Crystal & Case & Method & Remark & Relative enthalpy at 298 K (vs. separated reactants) [kJ mol⁻¹] \\
\hline
reactant complex of the gas-phase oxidative addition Rh(acac) + SiH2Cl2 → Rh(SiH2Cl)(acac)Cl & triplet; acac: acetylacetonate & PBE0-D3(BJ)//ωB97X-D3(BJ) & not checked against measurements; a ground state's spin is unsure & -129.6 \\
reactant complex of the gas-phase reaction Mo(cyclo[CH2CHCHCHCHCHCH])(CO)2 + SiH3OH → MoH(cyclo[CH2CHCHCHCHCHCH])(OSiH3)(CO)2 & singlet; second reactant: a molecular model of a lone silanol, in its smallest model; surface modeled: silica & PBE0-D3(BJ)//ωB97X-D3(BJ) & not checked against measurements & -110.5 \\
reactant complex (RC) of the silylation ScBr$_3$(g) + Si$_2$H$_6$(g) → Sc(SiH$_3$)Br$_2$(g) + SiH$_3$Br(g) & singlet & ωB97M-V//ωB97X-D3(BJ) & not checked against measurements & -47.2 \\
IrCl(CO)$_2$···SiH$_2$Cl$_2$ precursor complex on the gas-phase oxidative-addition pathway to IrH(SiHCl$_2$)Cl(CO)$_2$ & singlet & ωB97M-V//ωB97X-D3(BJ) & not checked against measurements & -73.5 \\
the product complex of the gas-phase ligand exchange Al(CH3CH(CH3)O)(CH3)2 + SiH2Cl2 → Al(CH3CH(CH3)O)(CH3)Cl + SiH2ClCH3 & singlet & ωB97M-V//ωB97X-D3(BJ) & not checked against measurements & -122.6 \\
intermediate in the gas-phase exchange of ligands between Ga(CH$_3$)$_3$ and TiCl$_4$ to give Ga(CH$_3$)$_2$Cl and Ti(CH$_3$)Cl$_3$ & singlet, with both the old and the new bonds & ωB97M-V//ωB97X-D3(BJ) & not checked against measurements & 7.3 \\
the reactant complex of the gas-phase protolysis HfCl4 + H2O2 → Hf(OOH)Cl3 + HCl & singlet & PW6B95-D3(BJ)//ωB97X-D3(BJ) & not checked against measurements & -57.4 \\
the reactant complex of the gas-phase ligand exchange ScBr3 + Al(CH3)3 → Sc(CH3)Br2 + Al(CH3)2Br & singlet & r2SCAN-D4//ωB97X-D3(BJ) & not checked against measurements & -84.0 \\
reactant complex of the gas-phase reaction MoH2Cp2 + Si(OSiH3)3 → MoHCp2 + SiH(OSiH3)3 & doublet; second reactant: a molecular model of an E′ centre, which is a threefold Si with an unpaired electron; surface modeled: silica & ωB97M-V//ωB97X-D3(BJ) & not checked against measurements & -164.9 \\
product-side complex on the gas-phase ligand-exchange pathway from WF$_6$ + Zn(C$_2$H$_5$)$_2$ to W(C$_2$H$_5$)F$_5$ + Zn(C$_2$H$_5$)F & singlet & PW6B95-D3(BJ)//ωB97X-D3(BJ) & not checked against measurements & -70.2 \\
the reactant complex of the gas-phase abstraction ZnCl2 + SiH3 → ZnCl + SiH3Cl & doublet & PBE0-D3(BJ)//ωB97X-D3(BJ) & not checked against measurements & -35.9 \\
Co(CO)$_3$···HI precursor complex on the gas-phase oxidative-addition pathway to CoHI(CO)$_3$ & doublet & ωB97M-V//ωB97X-D3(BJ) & not checked against measurements & -31.5 \\